DFT results

compound	space group	system	functional	calculated energy band gap [eV]
La4O4SSe	P2/m	+2.4% biaxial strain in the (001) plane	DFT (PBE)	2.52
cubic TlHg3	Pm-3m, #221	in the MgHg3 lattice	DFT (PBEsol)	0.00
orthorhombic AsNbO4	Cmmm, #65	-	hybrid DFT (HSE06)	1.06
trigonal CaZnAsI	P3m1, #156	-	DFT (PBEsol)	0.00
orthorhombic Cs2Pt3S2Se2	Fmm2, #42	biaxially strained by +1% in the (001) plane	DFT (PBE)	1.39
Sn3Si	P-4m2	-	hybrid DFT (HSE06)	0.27
monoclinic InCu7O4	C2/m, #12	-	LDA+U	0.61
tetragonal CoCuAl3	I4mm, #107	(001)-plane biaxial strain: +2%, cell clamped out of plane	DFT (PBEsol)	0.00
trigonal Na2LiF3	P-3m1, #164	-	GW (G₀W₀@PBE)	10.84
tetragonal Rb2Ca2AsSb	P4mm, #99	biaxially strained by +0.5% in the (001) plane	GW (G₀W₀@PBE)	2.26
Ru2CoPdSi8	R3m	at 3 GPa	DFT (PBEsol)	0.00
orthorhombic Hf2Zr2TiN5	Immm, #71	(010)-plane biaxial strain: -3%, cell clamped out of plane	DFT (PBEsol)	0.00